MnZrO₃ (R3c, rhombohedral) by r²SCAN+U+rVV10 -> cell volume per atom 12.1 Å³ per atom